{"formula": "α-cristobalite SiO2(101) with 4.9 Q3 silanols (single Si-OH) per nm²", "case": "reaction O-Fe(iPr-amd)* + H2O → O-Fe(OH)* + HiPr-amd (co-reactant's ligand exchange; following O-H* + Fe(iPr-amd)2 → O-Fe(iPr-amd)* + HiPr-amd; the grafted Fe is bonded to one O and one OH of the surface; iPr-amd = N,N'-diisopropylacetamidinato), 1.63 nm² cell", "xc": "r2SCAN+rVV10", "q_B(reacting Fe, TS) [e]": 1.37, "q_B(reacting O, TS) [e]": -1.23, "q_B(reacting H, TS) [e]": 0.61}
{"formula": "Hf on Zr's site in amorphous Zr41Si11N48", "case": "mean over sites", "xc": "RPBE on r2SCAN geometries", "remark": "not checked against measurements; a learned potential made the glass", "substitutional defect formation energy (bulk Hf and bulk Zr reservoirs) [eV]": -0.05}
{"formula": "hydroxylated α-Al2O3(0001) (15.3 bridging OH/nm²)", "case": "adsorbed product of the step O-H* + O-BCl2* → (O)2BCl* + HCl (earlier: BCl3 binds at O-H and loses Cl as HCl), coverage 0.73 per nm²", "xc": "r2SCAN on r2SCAN+rVV10 geometries", "remark": "the product may have lower forms", "adsorption-induced vacuum level shift ΔE_vac (relative to the surface without adsorbate) [eV]": 0.86}
{"formula": "platinum dialuminide", "sg": "Fm-3m", "case": "freestanding (110) thin film (t = 1.88 nm), 9 atomic layers, 300 K, current along [001]", "xc": "PBEsol + non-self-consistent spin-orbit coupling on rescaled r2SCAN geometries", "remark": "not checked against measurements", "ballistic conductance per width G/W at -0.2 eV relative to the Fermi level [G₀/nm]": 13.7, "ballistic conductance per width G/W at -0.1 eV relative to the Fermi level [G₀/nm]": 14.7, "ballistic conductance per width G/W at +0.1 eV relative to the Fermi level [G₀/nm]": 14.7, "ballistic conductance per width G/W at +0.2 eV relative to the Fermi level [G₀/nm]": 13.4}
{"formula": "titanium carbide", "sg": "Fm-3m", "case": "Sb solute, rich limits set by the pure elements or spontaneous vacancies, ignoring other compounds", "xc": "PBEsol on r2SCAN geometries", "remark": "not checked against measurements", "Ti-rich equilibrium activation enthalpy of interstitial diffusion, with its most stable site as the zero of energy [eV]": 8.65, "C-rich equilibrium activation enthalpy of interstitial diffusion, with its most stable site as the zero of energy [eV]": 9.18}
{"formula": "amorphous indium-gallium oxide (1:5 In:Ga)", "case": "O atom (bonded to 1 In and 2 Ga; 3.66 Å from the defect) at interstitial H (charge -1; as a hydroxyl; nearest metals Ga at 2.2 Å, Ga at 2.4 Å, In at 2.7 Å, In at 3.0 Å and Ga at 3.2 Å)", "xc": "LAK on r2SCAN geometries", "remark": "such values missed their lab check; a learned potential made the glass; metals trap two of the electrons, and in HSE06 such forms are almost never as stable as charge +1; includes a lasting rearrangement of the glass", "¹⁷O quadrupole coupling C_Q (eQV_zz/h) [MHz]": 4.47}
{"formula": "germanium", "sg": "Fd-3m", "case": "ordered P-for-Ge substitution (1 per 16 Ge sites), neutral Ge15P cell of symmetry F-43m, in shear on (111) along [11-2], other stresses relaxed", "xc": "GGA-PBEsol", "shear component of the Cauchy stress at an imposed shear strain of 1.4% [GPa]": 0.33, "shear component of the Cauchy stress at an imposed shear strain of 3.5% [GPa]": 0.79, "shear component of the Cauchy stress at an imposed shear strain of 7% [GPa]": 1.46, "shear component of the Cauchy stress at an imposed shear strain of 10.5% [GPa]": 2.16, "shear component of the Cauchy stress at an imposed shear strain of 14% [GPa]": 2.80, "shear component of the Cauchy stress at an imposed shear strain of 17.5% [GPa]": 3.35}
{"formula": "AlGa3P4", "sg": "P-43m", "case": "Nb replacing Al, an ordered alloy", "xc": "r2SCAN with HSE06 band edges", "remark": "less sure for a partly filled d or f shell", "(+/0) CTL above the VBM [eV]": 0.71, "(+/0) CTL below the CBM [eV]": 1.58}
{"formula": "reaction Ir(C2H4)2(acac)* → Ir(CH3C(O)CC(CH3)O)(C2H4)2* + H* on Ir(111) precovered with 6.2 CH3 per nm²", "case": "1.61 nm² cell, acac: acetylacetonate", "xc": "optB88-vdW//rev-vdW-DF2", "remark": "the same calculation in rev-vdW-DF2 missed its lab check on clean surfaces' barriers", "activation energy (E_a) relative to the adsorbed reactant state [eV]": 1.68, "TS energy vs. gas-phase reactant [eV]": 0.71}
{"formula": "CO2 adsorbed on amorphous HfO2 with 6.7 F per nm²", "case": "coverage 0.84 per nm², intact", "xc": "r2SCAN+rVV10", "remark": "not checked against measurements; one small patch, and a learned potential made the glass; the surface is metastable, as it has a lower form; a bond of the surface opens", "E_ad (negative values indicate attraction to the surface) [eV]": -0.62}
{"formula": "bare zinc-blende ZnS(110)", "case": "etch step HCl(g) → Cl (on 1 Zn) + H (on 1 S), with the surface's Zn-S parted (HCl splitting its H-Cl bond, starting over Zn and S), 1.22 nm² cell", "xc": "rev-vdW-DF2//r2SCAN+rVV10", "remark": "not checked against measurements; a lower path may exist", "E(TS) − E(adsorbed reactants) [eV]": 0.63, "energy of the transition state with respect to the infinitely separated reactants [eV]": 0.10, "backward activation energy E_a,b [eV]": 0.27}
{"formula": "amorphous In-Zn oxide (In:Zn = 1:2)", "case": "O atom (bonded to 4 Zn; 3.21 Å from the defect) at an O vacancy (charge 0; the missing O was bonded to 4 Zn; nearest metals Zn at 1.6 Å, Zn at 1.7 Å, Zn at 1.8 Å, Zn at 2.4 Å and Zn at 3.4 Å)", "xc": "r²SCAN", "remark": "not checked against measurements; a learned potential made the glass; with the core hole its sign may differ", "O 1s BE shift (initial state only) vs. mean O BE of the defect-free film [eV]": 0.58, "initial-state O 1s core-level binding energy shift relative to the same atom in the defect-free structure [eV]": 0.00}
{"formula": "dissociation of adsorbed CH3CH(CH3)OH into adsorbed CH3CH(CH2)OH and H on Cl-precovered Rh(111) (6.0 Cl atoms per nm²)", "case": "1.01 nm² cell", "xc": "RPBE//rev-vdW-DF2", "remark": "the reactant is unbound in this method, so this means little", "activation energy (E_a) relative to the adsorbed reactant state [eV]": 1.17}
{"formula": "gaseous Rh(N(CH3)2)Cl2", "xc": "ωB97X-D3(BJ)", "remark": "a ground state's spin is unsure", "net dipole moment [D]": 4.47}
{"formula": "rutile TiO2", "sg": "P42/mnm", "case": "Mg on Ti's site next to a vacancy of O, charge -1, spin 1/2, about C1 symmetry, nucleus: Ti with 6 O at 1.97 to 2.05 Å, with the most spin", "xc": "r2SCAN on HSE06 geometries", "remark": "not checked against measurements", "quadrupole coupling constant eQV_zz/h for titanium-47 [MHz]": 13.2}
{"formula": "a 5-atom In cluster on bare CoSi2(111), ending in a Si-Co-Si trilayer", "case": "lowest flat-lying form", "xc": "r2SCAN+rVV10", "remark": "the flat form may be barely stable, or a saddle; the flat form isn't level", "d_min(In-In) in the cluster [Å]": 2.87, "d_min(Si_surf) [Å]": 2.70, "net Bader charge of the cluster [e]": 1.70, "Hirshfeld net spin population N↑ − N↓ of the cluster [μ_B]": 0.0, "cluster–support adhesion energy, E_adh (gas-phase cluster fixed in the adsorbed geometry as reference, positive for binding) [eV]": 10.21}
{"formula": "amorphous indium gallium zinc oxide with an atomic ratio of In:Ga:Zn = 2:3:1", "case": "O atom (bonded to 1 In and 2 Ga; 3.48 Å from the defect) at an O vacancy (charge +2; the missing O was bonded to 2 Ga and 1 Zn; nearest metals Ga at 1.7 Å, Ga at 2.3 Å, Zn at 2.5 Å, Ga at 3.4 Å and Zn at 3.7 Å)", "xc": "r²SCAN", "remark": "not checked against measurements; a learned potential made the glass; includes a lasting rearrangement of the glass; without the cell's charged background, about 0.2 eV higher per unit of positive charge; with the core hole its sign may differ", "O 1s BE shift (initial state only) vs. mean O BE of the defect-free film [eV]": -0.16, "initial-state O 1s core-level binding energy shift relative to the same atom in the defect-free structure [eV]": 0.07}
{"formula": "an extra V atom in amorphous Ta50Si20N30", "case": "relaxed from the largest voids, mean over sites", "xc": "r²SCAN", "remark": "not checked against measurements; a learned potential made the glass; an estimate, as the glass settled further at some sites", "solution energy with bulk vanadium as the reference state [eV]": -0.43}
{"formula": "transformation of HF plus GeF2(OH)(SiH3) into GeF3(OH) plus SiH4 under aqueous conditions", "case": "undissociated molecules at 1 mol/L in pure water, no explicit solvent", "xc": "LC-ωPBE-D3(BJ)/SMD//B3LYP-D4", "remark": "checked against only a few measurements; the continuum hydrates HF too weakly", "Δ_rG(25 °C) [kJ mol⁻¹]": -9.3}
{"formula": "single Ti adatom on monolayer h-BN under 3% of biaxial tension", "xc": "GGA-PBEsol", "remark": "the same calculation in r2SCAN+rVV10 missed its lab check on metal adatoms; a closer site of lower spin may have been missed", "energy change on adsorbing an isolated atom on the surface (negative if bound) [eV]": -1.308}
{"formula": "the aqueous cleavage of the Si-O bond of Si(CH3)2(OH)-OSi(OH)3 (a cluster model of a low-k organosilicate) by F⁻ with NH4⁺", "case": "3 further explicit waters, etchant at 1 mol/L, its parts already together, associative path", "xc": "LC-ωPBE-D3(BJ)/SMD//B3LYP-D4", "remark": "this method missed its lab check", "Gibbs free energy barrier at 25 °C (largest rise from the reactants or any preceding minimum) [kJ mol⁻¹]": 76.7, "base-10 logarithm of the per-bond Eyring rate in s⁻¹ at 25 °C and a pre-associated etchant concentration of 1 mol L⁻¹": -0.6}
{"formula": "hydroxylated rutile SnO2(110) with 4.7 terminal and 4.7 bridging OH groups per nm²", "case": "reaction O-Sn(NMe2)3* + O3 → O-Sn(NMe2)2(NMeCH2-OOOH)* (oxidant's insertion; following O-H* + Sn(NMe2)4 → O-Sn(NMe2)3* + HNMe2; the grafted Sn is bonded to one O and one OH of the surface), 1.29 nm² cell", "xc": "r2SCAN+rVV10", "remark": "an electron probably moves on adsorption; sensitive to the slab's thickness; the starting surface has a lower form; the surface has already gained unpaired spins", "change in the pre-reaction adsorption energy on including ZPE [eV]": 0.02}
{"formula": "wurtzite GaN", "sg": "P63mc", "case": "Fe on Ga's site next to Mg on Ga's site, charge -1, spin 5/2, about Cs symmetry, nucleus: Ga with 4 N at 1.91 to 1.96 Å, 3.21 Å from the atom with the most spin, mean of 2 alike", "xc": "r2SCAN on HSE06 geometries", "remark": "the isotropic part lacks core polarization; in a test radical the isotropic part was over 25% off the all-electron value", "Fermi contact term for ⁶⁹Ga [MHz]": 7.77, "⁶⁹Ga anisotropic hyperfine parameter b (A∥ = a + 2b) [MHz]": 0.91}
{"formula": "reaction SiH3OC(CH3)(CHC(CH3)(O))* → SiH2OC(CH3)(CHC(CH3)(O))* + H* on Ni/Si-terminated NiSi(010) (axes b < a < c)", "xc": "optB88-vdW//rev-vdW-DF2", "remark": "the same calculation in rev-vdW-DF2 missed its lab check; a lower, chelated state may have been missed; the barrier may be too low, as DFT didn't follow the whole path", "activation energy (E_a) relative to the adsorbed reactant state [eV]": 0.14}